## Ga3 Ge2 La3 Pd1 (10-10) (P-62m), 18.8 Å film
r2SCAN+SOC results
electronic density of states near the Fermi level (within about 0.2 eV): 0.456 states/eV per atom